DFT results

| Formula | Space group | Functional | Formation energy [eV per atom] |
|---|---|---|---|
| tetragonal CaNi2GaSi | I4mm | r2SCAN meta-GGA | -0.55 |